* a-InGaZnO₄ at a low density of 5.24 g/cm³, Zn atom (neighbours O at 1.86, 1.94, 2.14 and 2.17 Å; H at 1.76 Å; nearest metal Zn at 2.87 Å; 1.76 Å from the defect) at interstitial H (charge 0; as H on metal; nearest metals Zn at 1.8 Å, Ga at 3.1 Å, Zn at 3.2 Å, In at 3.2 Å and In at 3.3 Å): HSE06 on r2SCAN geometries (remark: a learned potential made the glass; this form is never the stable one in HSE06) s-orbital spin population in the atom's PAW sphere -0.017 electrons, p spin population ρp inside the atom's PAW sphere 0.015 electrons, spin-up minus spin-down d occupation in the atom's PAW sphere 0.071 electrons